{"formula": "β-trisilicon tetranitride", "case": "Hf dopant on a Si site, neutral, 1e20 defects/cm³", "xc": "r2SCAN + T-matrix and Boltzmann transport", "remark": "this method missed its lab check; this method makes the pure crystal's conductivity far too high", "mode-averaged phonon scattering rate at 2 THz due solely to defect-induced mass disorder [ns⁻¹]": 6.0, "mode-averaged phonon scattering rate at 3 THz due solely to defect-induced mass disorder [ns⁻¹]": 79, "mode-averaged phonon scattering rate at 4 THz due solely to defect-induced mass disorder [ns⁻¹]": 350, "mode-averaged phonon scattering rate at 6 THz due solely to defect-induced mass disorder [ns⁻¹]": 150, "mode-averaged phonon scattering rate at 8 THz due solely to defect-induced mass disorder [ns⁻¹]": 84, "mode-averaged phonon scattering rate at 12 THz due solely to defect-induced mass disorder [ns⁻¹]": 71}
{"formula": "InGaZnO₄ (amorphous, low density, 5.53 g/cm³)", "case": "O atom (neighbours Ga at 1.84 Å (which has 3 O), Zn at 2.07 Å (4 O), Zn at 2.12 Å (4 O), In at 2.18 Å (6 O); 2.47 Å from the defect) at an O vacancy (charge +1; the missing O was bonded to 2 In, 1 Ga and 1 Zn; nearest metals Ga at 1.7 Å, Zn at 2.0 Å, In at 2.5 Å, In at 2.9 Å and Ga at 3.2 Å)", "xc": "HSE06 on r2SCAN geometries", "remark": "not checked against measurements; a learned potential made the glass; this form is never the stable one in HSE06", "Fermi contact coupling A_iso of ¹⁷O [MHz]": -41.4, "¹⁷O hyperfine coupling Axx (smallest-magnitude principal value) [MHz]": -30.4, "¹⁷O hyperfine principal value (intermediate in magnitude) [MHz]": -30.9, "largest-magnitude principal component of the oxygen-17 hyperfine interaction [MHz]": -62.9}
{"formula": "a-Al₂O₃ with a surface OH coverage of 7.2 per nm²", "case": "reaction O-[C6H15Si]* + MoO2Cl2 → O-MoOCl2(O[C6H15Si])* at a full inhibitor layer of butyl(dimethylamino)dimethylsilane (bound by SiMe2(nBu)(NMe2) + H* → SiC6H15* + C2H7N; 2.7 per nm²), less one molecule per cell,, 1.11 nm² cell, gas at 10 Pa", "xc": "transition-state theory on optB88-vdW//r2SCAN+rVV10", "remark": "not checked against measurements; an unconfirmed saddle; one patch of a glass that a learned potential made; the reference layer relaxed to a lower form; the slab has a lower form; with estimated vibrations", "log10 k_fwd (k_fwd in s⁻¹, adsorbed reactant) at 400 °C": 3.7}
{"formula": "H* on hcp Ru(101̄0), one adsorbate per cell", "case": "cut with its top layer 0.78 Å above the next, 92 Å² surface cell", "xc": "PBEsol + Boltzmann transport", "remark": "the same calculation in r2SCAN missed its lab check", "1 - p (0 for a specular surface)": 0.540, "dρ/d(1/t) per surface in the thick-film limit, averaged over transport directions [μΩ cm nm]": 3.66, "surface-scattering contribution to the resistivity–thickness product per surface, thick-film limit, current along [12̄10] [μΩ cm nm]": 4.31, "surface-scattering contribution to the resistivity–thickness product per surface, thick-film limit, current along [0001] [μΩ cm nm]": 3.00, "per-defect diffuse scattering cross section [Å²]": 8.8, "added resistivity × thickness versus the clean surface, scaled to one defect per nm² [μΩ cm nm]": 0.60}
{"formula": "monoclinic HfO2", "sg": "P21/c", "case": "Al on Hf's site next to N on O's site, charge +3, spin 1/2, on the O site with 3 Hf at a mean 2.08 Å, about C1 symmetry, nucleus: O with 1 N at 1.30 Å and 2 Hf at 2.16 to 2.38 Å, 1.3 Å from the atom with the most spin", "xc": "r2SCAN on HSE06 geometries", "electric quadrupole interaction constant eQV_zz/h of O-17 [MHz]": -11.5, "Voronoi spin population of the atom [electrons]": 0.232}
{"formula": "SrTiO₃ in the perovskite structure with 1 Na and 1 F substituting for Sr and O, respectively, per 8 f.u.", "case": "lowest arrangement found, stress-free, space group Cm", "xc": "HSE06 on r2SCAN+rVV10 geometries", "remark": "not checked against measurements", "computed E_gap [eV]": 3.58}
{"formula": "H–Si(100)(2×1) with one Si–H bond per dimer atom", "case": "C atom (in C6H10; bonded to 2 H and 2 C; one of 2 alike) of reacted 3-hexyne (inserted into a surface Si-Si bond), coverage 0.85 per nm²", "xc": "r2SCAN+rVV10", "remark": "other products may be lower", "C–H bond length [angstrom]": 1.09, "shortest C-C bond distance [angstrom]": 1.52, "maximum C–C bond length [angstrom]": 1.53, "height relative to the topmost heavy atom of the surface before adsorption [angstrom]": 2.9}
{"formula": "α-quartz SiO2", "sg": "P3221", "case": "Al on Si's site next to N on O's site, charge 0, spin 1, about C1 symmetry, nucleus: O with 2 Si at 1.59 to 1.62 Å, 2.68 Å from the atom with the most spin", "xc": "DFT-HSE06", "principal component of A(¹⁷O) with the smallest absolute value [MHz]": 1.59, "intermediate-magnitude principal value of the ¹⁷O hyperfine tensor [MHz]": 2.85, "¹⁷O HFC principal value Aii (greatest in magnitude) [MHz]": -6.79, "A_iso^core(¹⁷O) [MHz]": 2.73}